Computed values

At the r²SCAN+rVV10 level, a Cl atom (bonded to 3 Ru of the surface) of reacted Cl2 (split into 2 × Cl (on Ru)) on H/Ru(0001) (1 ML, fcc hollow) (adsorbate coverage of 0.99 per nm²) (remark: other products may be lower) shows a shortest bond length Cl-Ru (to the surface) of 2.45 Å, a longest bond length Cl-Ru (to the surface) of 2.46 Å and a height above the adsorbate-free surface's top heavy atom of 1.9 Å.